| Formula | Symmetry | expt. | Functional | Result |
|---|---|---|---|---|
| Cu3BiS4 | No. 215 | - | DFT-r2SCAN | lattice constant a 5.449 Å; density 5.417 g/cm³; mean distance to the nearest neighbour 2.330 Å |
| Cu2CdSnTe4 | No. 121 | a = 6.198, c = 12.256 Å (stannite, 300 K), density = 6.127 g/cm³ (stannite, 300 K, X-ray) | DFT-r2SCAN | lattice constant a 6.255 Å; lattice constant c 12.37 Å; density 5.961 g/cm³; mean distance to the nearest neighbour 2.644 Å |